First-principles data

Compound & Symmetry & System & Theory & Thermopower at 300 K for a doping level of 1e+18 cm⁻³ [μV K⁻¹] & Thermopower at 300 K for a doping level of 1e+19 cm⁻³ [μV K⁻¹] & Thermopower at 300 K for a doping level of 1e+20 cm⁻³ [μV K⁻¹] & Thermopower at 300 K for a doping level of 1e+21 cm⁻³ [μV K⁻¹] \\
\hline
Ag₃TaTe₂Se₂ & No. 35 & free carriers (electrons) & r²SCAN + spin-orbit coupling & -583 & -388 & -212 & -67 \\